Simulation summary

formula; space group; case; functional; remark; result
the reaction SiH2I2* → SiH2I* + I* on Co/Si-terminated CoSi(100) precovered with 8.5 Cl per nm²; -; 1.17 nm² cell; harmonic transition-state theory on optB88-vdW//rev-vdW-DF2; "the same calculation in rev-vdW-DF2 missed its lab check on clean surfaces' barriers; the saddle has no imaginary mode on a rigid slab; the surface itself rearranges; the layer rearranges into a higher form than its reference, and a lower one may exist; the barrier may be too low, as DFT didn't follow the whole path"; log10 of the probability of reaction per impinging gas molecule at 300 °C, provided the layer does not block it -24.6
RuCl4 adsorbed on Ru(0001) precovered with 11.8 Si per nm²; -; 1.02 nm² cell; rev-vdW-DF2; "it may split as it lands; the layer has a lower arrangement that the search missed"; "net Bader charge of the adsorbate -2.36 e; adsorbate-induced work function change -0.40 eV; highest adsorbate normal-mode frequency (harmonic approximation) 289 cm-1"
bare tetragonal SrTiO3(001), TiO2-ended; -; ordered monolayer of the carboxylic acid C11H5F17O2 (R-COOH → RCOO* + H*, R = 1H,1H,2H,2H-perfluorodecyl, H* on a surface anion), molecular coverage 2.2 nm⁻², 2 per periodic cell; BEEF-vdW on rev-vdW-DF2 geometries; not checked against measurements; energy change per molecule on reaction of the gas with the uncoated surface (negative if energy is released) -2.48 eV
hydroxylated anatase TiO₂ (001) facet with 4.7 singly coordinated OH groups per nm²; -; "C atom (bonded to H, C and N; 1.2 Å above the adsorbate-free surface's top heavy atom) of intact adsorbed imidazole, surface coverage 0.78 nm⁻²"; r2SCAN+rVV10; the real surface's full reconstruction is left out; "C-H bond distance 1.08 angstrom; carbon–carbon bond length 1.36 angstrom; C-N bond distance 1.38 angstrom"
WF₆* → WF₅* + F* over Si-terminated tetragonal WSi₂(112) in the presence of 3.2 N(CH₃)₂ per nm²; -; A = 1.24 nm²; optB88-vdW//rev-vdW-DF2; "the same calculation in rev-vdW-DF2 missed its lab check on clean surfaces' barriers; any barrier to entering the layer is left out"; energy of the activated complex relative to the reactant in the gas phase -0.97 eV
reaction SiH3CH3* → CH3* + SiH3* on Si-terminated TaSi2(10-12) precovered with 7.9 CH3 per nm²; -; A = 1.53 nm²; r2SCAN+rVV10//rev-vdW-DF2; "not checked against measurements; the surface itself rearranges; the layer rearranges into a lower form than its reference; an adsorbed state may be short-lived; the layer rearranges into a higher form than its reference, and a lower one may exist; the layer has a lower arrangement that the search missed"; reaction energy at infinite separation of the adsorbed species 0.20 eV
3C-SiC; F-43m; Fe on Si's site, 3C polytype, charge 0, spin 2, about C3v symmetry, nucleus: C with 4 Si at 1.88 to 1.89 Å, 4.76 Å from the atom with the most spin, mean of 6 alike; r2SCAN on HSE06 geometries; "may be spin-contaminated; in a test radical the isotropic part was over 25% off the all-electron value"; "isotropic HFCC for ¹³C 3.32 MHz; b(¹³C) (where A∥ = a + 2b) 0.59 MHz"
B on Si's site with added H near the interface of SiO2 on Si(001); -; 7.8 Å into the Si from interface 1; HSE; "one site in one model; not checked against measurements"; E(products) − E(reactants) for passivation by atom exchange with molecular H₂, with εF at silicon midgap 0.51 eV
vitreous GeO₂; -; one NH3 molecule; transition-state theory on rev-vdW-DF2 on r2SCAN+rVV10 geometries; "not checked against measurements; a learned potential made the glass; may hold only below about 10^-8 Pa; uncertain by an order of magnitude or more; a real film may be far more permeable; in some cells a lower path may be missing, or one of the path's saddles is unconfirmed, so the barrier may be too low"; common logarithm of the infinite-dilution permeability in mol m⁻¹ s⁻¹ Pa⁻¹ at T = 25 °C (median of 5 supercells) -19.6
gaseous CoH(CO); -; name: carbonylhydridocobalt; binary-encounter-Bethe (BEB) theory on G0W0 levels//ωB97X-D3(BJ); not checked against measurements; "total cross section for ionization by electron impact at 10 eV 0.151 Å²; total cross section for ionization by electron impact at 12 eV 0.725 Å²; total cross section for ionization by electron impact at 15 eV 1.58 Å²; total cross section for ionization by electron impact at 20 eV 2.94 Å²; total cross section for ionization by electron impact at 30 eV 5.06 Å²; total cross section for ionization by electron impact at 50 eV 6.94 Å²"
bare TiN(100); -; "C atom (bonded to 2 H, O and C; one of 4 alike) of intact adsorbed Si(OEt)4, coverage 0.86 per nm²"; r2SCAN ΔSCF on r2SCAN+rVV10 geometries; "its lab check passed, but had no case like this; the hole is probably overscreened in this small cell"; EB(C 1s) (EF = 0, calibrated to one experimental line) 287.56 eV
Cl-transfer step from adsorbed Al(CH₃)Cl₂ to the Rh(100) surface, Al(CH₃)Cl₂* → Al(CH₃)Cl* + Cl*; -; -; optB88-vdW//rev-vdW-DF2; this method puts whole depositions too far uphill; reaction energy at infinite separation of the adsorbed species -0.32 eV
amorphous In-Ga-Zn-O (In:Ga:Zn = 3:2:1); -; "O atom (bonded to 1 In and 2 Ga; 3.92 Å from the defect) at an O vacancy holding two H (charge +2; as one H on metal and a hydroxyl; the missing O was bonded to 1 In, 1 Ga and 1 Zn; nearest metals Zn at 1.9 Å, Ga at 1.9 Å, In at 2.3 Å, Ga at 3.3 Å and In at 3.7 Å)"; LAK on r2SCAN geometries; "such values missed their lab check; a learned potential made the glass"; ¹⁷O quadrupole coupling constant (C_Q) 4.51 MHz
monoclinic zirconium dioxide; -; nitrogen–aluminum complex (N_O–Al_Zr), charge +3, spin 1/2, on the O site with 3 Zr at a mean 2.09 Å, about C1 symmetry, nucleus: O with 1 N at 1.30 Å and 2 Zr at 2.18 to 2.40 Å, 1.3 Å from the atom with the most spin; r2SCAN on HSE06 geometries; -; "e²qQ/h for ¹⁷O -11.5 MHz; spin density integrated over the atom's Voronoi cell 0.233 electrons"
layered hexagonal (held flat) ZnO with Be on 8.33% of the cation sites; -; clamped to the wurtzite phase's (0001) plane at -1% biaxial strain, one quasi-random Zn44Be4O48 cell; HSE06 on r2SCAN+rVV10 geometries; this method missed its lab check; calculated bandgap (counting any defect levels) 2.99 eV
reaction 7 Al(CH3CH(CH2)CH3)3(g) + 2 Ni(CH2CHCH2)Cp(g) → Ni2Al3(s) + 2 Al(CH3CH(CH2)CH3)2(CH2CHCH2)(g) + 2 AlCp(g) + 17 CH3C(CH2)CH3(g) + 17/2 H2(g); -; -; CCSD(T) with measured sublimation enthalpies and rev-vdW-DF2's formation energy of the solid; -; enthalpy change of the reaction at 298 K 9.07 eV
amorphous In-Ga-Zn-O (In:Ga:Zn = 2:1:3); -; "O atom (bonded to 1 In, 1 Ga and 2 Zn; to 1 Ga and 2 Zn without the defect; 2.61 Å from the defect) at two interstitial H from a split H2 (charge 0; as one H on metal and a hydroxyl; the metals nearest to either H are Zn at 1.7 Å, Zn at 1.8 Å, Zn at 2.2 Å, In at 2.6 Å and In at 2.8 Å)"; r²SCAN; "such values missed their lab check; a learned potential made the glass"; "¹⁷O quadrupole coupling constant (C_Q) -1.92 MHz; electric-field-gradient (EFG) asymmetry η 0.89"
O vacancy near the interface of an amorphous Al₂O₃ layer on a WSe₂ monolayer; -; distance to interface 1 = 4.8 Å, in a-Al₂O₃, Al coordination number 3; HISS; "one site in one model; shallow levels aren't counted; includes a wider rearrangement of the stack; a lower structure may be missing"; "q_stable at EF = EV(monolayer WSe₂) 2 e; charge state with the lowest formation energy for EF at the CBM of ML WSe₂ 0.00 e"
Cl-terminated Si₀.₅Ge₀.₅(100)-(2×1) surface with one Cl per dimer atom; -; etch step H(g) → H (on its neighbour Si), with the surface's Si-Si parted (the first reaction of H• near the Si-Si back bond of (*GeCl)(*Si)2SiCl), near the site: one Si atom starts bonded to Si at 2.36, Si at 2.36, Si at 2.39, Ge at 2.41 Å, 1.22 nm² cell; rev-vdW-DF2//r2SCAN+rVV10; "not checked against measurements; one random arrangement of the alloy"; "ΔE_ads before reaction (negative if bound) -0.07 eV; energy of reaction, separated reactants to product -1.12 eV"
Si(110) slab with H atoms on the remaining surface sites; -; band of the Si-H stretch of SiH bonded to Ge and two Si (one mode per cell) beside the reacting site before the step SiH4(g) → SiH3* + H* (at two bonded surface atoms (bare Ge and bare Ge)), simulation cell of 1.3 nm²; rev-vdW-DF2; not checked against measurements; IR band intensity per simulation cell (electric field along the surface normal) 10 km/mol
hydroxylated α-cristobalite SiO₂(101) (single silanols, 4.9 OH/nm²); -; "N atom (in C6H20N4Ta; bonded to 2 H and Ta; accepting an H bond from O) of the adsorbed product of the step O-Ta(NMe2)4* + NH3 → O-Ta(NH2)(NMe2)3* + HNMe2 (earlier: Ta(NMe2)5 binds at O-H and loses NMe2 as HNMe2), surface coverage 0.61 nm⁻²"; r2SCAN ΔSCF on r2SCAN+rVV10 geometries; "its lab check passed, but had no case like this; the product may have lower forms"; EB(N 1s) (adsorbate-free surface E_vac = 0, calibrated to one experimental line) 403.49 eV
clean GaAs(001)-β2(2×4); -; neutral Si atom on As's site, 2.55 nm² cell; rev-vdW-DF2//r2SCAN+rVV10; "r2SCAN+rVV10 missed its lab check; a carrier lies partly on the slab's underside; may include the trapping of the dopant's carrier"; "segregation energy from the seventh atomic layer to the top atomic layer, negative if favourable 0.06 eV; segregation energy from the seventh atomic layer to the third atomic layer (a fourfold site) (negative if favourable) 0.02 eV; segregation energy from the seventh atomic layer to the third atomic layer (a threefold site next to one anion) (negative if favourable) -0.02 eV; E_seg, 7th → 5th atomic layer, negative if favorable 0.04 eV"
NiCp2 adsorbed on Ni/Si-terminated NiSi(111) precovered with 5.2 CH3 per nm²; -; A = 1.54 nm²; rev-vdW-DF2; -; "d_min(C–Si), adsorbate C to surface Si 1.97 angstrom; longest intra-adsorbate Ni-C bond length 2.15 angstrom; longest C-C bond length in the adsorbate 1.55 angstrom"
hydroxylated monoclinic HfO2(001), with 7.6 bridging OH per nm², after adding 7.6 HF per nm²; -; one impact of a neutral 25 eV Ar atom, normal-incidence trajectory, lateral offset 1.80 Å from H (0.1 Å above top) and 0.96 Å from F (0.9 Å below top), T = 0 K; RPBE on r2SCAN geometries; "not checked against measurements; a longer run might end differently; one trajectory, not a mean"; energy of the relaxed post-impact slab and all outgoing species at rest, relative to the initial slab plus the isolated projectile 0.46 eV